## Y3NiIn2Ga3 (P31m), Al substituting for Ga, 1 in 9
r2SCAN results
D(E) averaged from about 0.4 eV below to about 0.4 eV above EF: 0.363 states/eV per atom

## Si5C (Cmc21), neutral vacant Si site (site 5 of 5), 60-atom simulation cell
r2SCAN results
D(E) averaged from about 0.4 eV below to about 0.4 eV above EF: 0.060 states/eV per atom

## CaGe2P2 (C2/m)
rev-vdW-DF2 results
D(E) averaged from about 0.4 eV below to about 0.4 eV above EF: 0.106 states/eV per atom

## W2RuCuAl4 intermetallic (Pmm2), Zn-on-Al substitution (next to 6 Al, 2 Cu and 4 W), 1 of 16 replaced
r2SCAN results
remark: doubtful: the cells may differ in a second way, such as a distortion that only some of them made, so their differences needn't come from the stated change
D(E) averaged from about 0.4 eV below to about 0.4 eV above EF: 0.487 states/eV per atom

## Pd2Au5Ag intermetallic (Pbam), Cd-on-Ag substitution, 1 of 4 replaced
r2SCAN results
D(E) averaged from about 0.4 eV below to about 0.4 eV above EF: 0.298 states/eV per atom

## niobium silicide (Nb5Si3) (Fmmm), Sb-on-Si substitution (site 3 of 3), 1 of 12 replaced
r2SCAN+SOC results
D(E) averaged from about 0.4 eV below to about 0.4 eV above EF: 0.434 states/eV per atom

## Al3NiPtCoZr3 (P3), neutral Co self-interstitial, 27-atom simulation cell
r2SCAN results
remark: doubtful: the average over energy may be far from the value at the Fermi level itself, and can even change the other way
D(E) averaged from about 0.4 eV below to about 0.4 eV above EF: 0.508 states/eV per atom

## molybdenum lead oxide (Mo3PbO8) (Immm)
HSE06 results
D(E) averaged from about 0.4 eV below to about 0.4 eV above EF: 0.118 states/eV per atom
spin polarisation in the vicinity of the Fermi level: 97.37 %
maximum atom-resolved spin moment: 1.645 μ_B

## NiZnGa intermetallic (P42/mmc), Fe-on-Ni substitution, with 12.5% iron
LDA results
D(E) averaged from about 0.4 eV below to about 0.4 eV above EF: 0.403 states/eV per atom

## cerium nickel silicide (CeNi9Si2) (I41/amd), Pt-on-Ni substitution (12-fold site), 1 of 18 replaced
r2SCAN+rVV10 results
D(E) averaged from about 0.4 eV below to about 0.4 eV above EF: 1.120 states/eV per atom

## TiNb2Ga2 (P4/mbm)
PBEsol results
D(E) averaged from about 0.4 eV below to about 0.4 eV above EF: 0.753 states/eV per atom

## tantalum palladium selenide (Ta2PdSe6) (C2/m), neutral vacant Pd site, 45-atom simulation cell
r2SCAN+rVV10 results
D(E) averaged from about 0.4 eV below to about 0.4 eV above EF: 0.246 states/eV per atom

## scandium tungsten silicide (Sc7WSi16) (Cc), far configuration
HISS results
D(E) averaged from about 0.4 eV below to about 0.4 eV above EF: 0.241 states/eV per atom

## iron platinum germanide (Fe2Pt5Ge) (Pbam), Si-on-Ge substitution, 1 of 4 replaced
HSE06 results
D(E) averaged from about 0.4 eV below to about 0.4 eV above EF: 0.214 states/eV per atom
net spin magnetic moment per cell: 0.000 μ_B
maximum atom-resolved spin moment: 3.593 μ_B

## ReGa3 intermetallic (P42/mnm)
BEEF-vdW results
D(E) averaged from about 0.4 eV below to about 0.4 eV above EF: 0.504 states/eV per atom

## Sc9ZrIn2 intermetallic (P4/mmm)
HISS results
D(E) averaged from about 0.4 eV below to about 0.4 eV above EF: 0.920 states/eV per atom